DFT results

gaseous AsCl2Br, name: bromodichloroarsine; ωB97M-V//ωB97X-D3(BJ); Br 4p character of the orbital vacated on vertical ionization 36 %; Cl 3p character of the orbital vacated on vertical ionization 31 %; As 4p character of the orbital vacated on vertical ionization 19 %; As 4s character of the orbital vacated on vertical ionization 13 %; r_rms of the orbital vacated on vertical ionisation 2.1 Å
interstitial H near the interface of Hf0.5Zr0.5O2/SiO2 on Si(001), 1.5 Å into the amorphous Hf0.5Zr0.5O2 from interface 3, the second interface of SiO2 with Hf0.5Zr0.5O2, bonded to 1 O at charge +1, bonded to 1 Hf at charge -1; TASK (remark: one site in one model; the same calculation in HSE06 missed its lab check); +1/-1 CTL with respect to the VBM of Si 0.48 eV
T-phase (P42/nmc) Hf0.5Zr0.5O2 (001) film with 6 layers of metal ions and vacuum on both sides, indexed on a 3.6 × 3.6 × 5.2 Å cell, Hf and Zr in alternate planes, at +1.5% biaxial strain, bare, held to its symmetry; r2SCAN+rVV10 (remark: not checked against measurements; keeps its phase only while its symmetry is held); in-plane surface stress τ in the direction of the 5.14 Å cell vector (positive in tension) 1.24 N/m; in-plane surface stress normal to the 5.14 Å lattice vector (positive = tensile) 1.36 N/m; shear surface stress along the 5.14 Å cell edge (absolute value) 6.04 N/m
low-density amorphous InGaZnO4 (4.75 g/cm³), Ga atom (bonded to 4 O; 2.46 Å from the defect) at interstitial H (charge -1; as a hydroxyl; nearest metals Ga at 2.5 Å, Zn at 2.7 Å, In at 2.8 Å, In at 3.1 Å and In at 3.1 Å); r²SCAN (remark: such values missed their lab check; a learned potential made the glass; metals trap two of the electrons, and in HSE06 such forms are almost never as stable as charge +1; includes a lasting rearrangement of the glass); ⁷¹Ga quadrupolar coupling constant C_Q -19.5 MHz; asymmetry ηQ of the quadrupole coupling tensor 0.56
monoclinic Ga2O3, point defect N_i, charge -1, on the O site with 3 Ga at 1.84 to 1.94 Å, atom: Ga with 5 O at 1.95 to 2.10 Å and 1 N at 1.99 Å, 2.0 Å from the defect; PBEsol ΔSCF on r2SCAN geometries (remark: such values missed their lab check, which had only other elements); Ga 2p core-level shift relative to the same site in the perfect crystal -0.48 eV; Ga 2p binding energy minus its site-averaged value in the defect-free lattice -0.55 eV
gaseous SiOBr2, name: dibromooxosilicon; ωB97M-V//ωB97X-D3(BJ) (remark: not checked against measurements); electron affinity (vertical) 0.58 eV; adiabatic electron affinity (AEA) 1.95 eV; E(neutral) − E(anion) at the anion's equilibrium geometry 3.14 eV
fluorine-assisted abstraction N2H4* + F* → NH2NH* + HF* on Ir(111) precovered with 11.6 F per nm², simulation cell of 1.03 nm² in the surface plane; harmonic transition-state theory on r2SCAN+rVV10//rev-vdW-DF2 (remark: the same calculation in rev-vdW-DF2 missed its lab check on clean surfaces' barriers; a lower minimum lies just before the saddle; may be too fast, as any rise to the separated fragments isn't counted); log10 of the forward rate constant in s⁻¹ at 200 °C, per site at unit coverages 7.1; log10 of the forward rate constant in s⁻¹ at 300 °C, per site at unit coverages 8.2; log10 of the forward rate constant in s⁻¹ at 400 °C, per site at unit coverages 8.9
tetragonal (P42/nmc) HfO2 with Al on 12.5% of the cation sites and compensating vacancies on 3.12% of the O sites, clamped to the polar phase's (001) plane at -2% biaxial strain, in its own lowest orientation, one quasi-random Hf28Al4O62 cell; r2SCAN+rVV10 (remark: the tetragonal cell is distorted, and is tetragonal only on average); calculated density 9.674 g/cc; effective polar phonon frequency 252 cm⁻¹
clean (100) surface of MgO, Cl atom (bonded to Ti, and to Mg of the surface; one of 4 alike) of intact adsorbed TiCl4, coverage 0.71 × 10¹⁴ cm⁻²; r2SCAN ΔSCF on r2SCAN+rVV10 geometries (remark: its lab check passed, but had no case like this; a bond of the surface opens); Cl 2p3/2 BE (vs. E_vac of the adsorbate-free surface, one-point calibration to experiment) 203.33 eV
gaseous MoCl3(OMe), name: trichloro(methoxo)molybdenum; binary-encounter-Bethe (BEB) theory on Hartree-Fock orbitals with an ωB97M-V threshold (remark: not checked against measurements; Hartree-Fock's electronic state may differ from DFT's); total electron-impact ionization cross section Q_ion(10 eV) 0.105 Å²; total electron-impact ionization cross section Q_ion(12 eV) 0.287 Å²; total electron-impact ionization cross section Q_ion(15 eV) 1.58 Å²; total electron-impact ionization cross section Q_ion(20 eV) 5.39 Å²; total electron-impact ionization cross section Q_ion(30 eV) 10.9 Å²; total electron-impact ionization cross section Q_ion(50 eV) 15.6 Å²
cubic GaAs, point defect Ru_Ga, total magnetic moment 0 μB for q = +1 and 1 μB for q = 0; r²SCAN (remark: such energies were too low in their lab check); vertical emission energy for radiative capture of an electron by the defect in charge state +1 0.32 eV; vertical excitation energy from the defect level to the CBM, initial charge state 0 0.60 eV; Eem^vert (h⁺ capture, initial q = 0) 0.36 eV; vertical optical ionization energy, hole to the valence band, initial charge state +1 0.64 eV
gaseous [Au(triaz)]2, triaz: 1,3-diisopropyltriazenido; PBE0-D3(BJ); R(Au-N), central atom-ligand 2.042 Å; IAO charge on the central Au 0.36 e; Bader partial charge on the Au centre 0.34 e; central atom–central atom distance 2.679 Å